MnPO₃, two-dimensional (2D) nanosheet / DFT (PBEsol) (remark: not the ground state) / EA 5.44 eV
TiNiSb [F-43m] / MACE-MPA-0 (machine-learned potential) / formation enthalpy -0.59 eV/atom
InGaAl₂Sb₄ [Pmm2, no. 25], under 1 GPa / PET-OMAD-S (machine-learned potential) / V/N 29.6 Å3/atom
InCuO [C2/c, no. 15] / DFT (r2SCAN) / formation enthalpy -0.54 eV/atom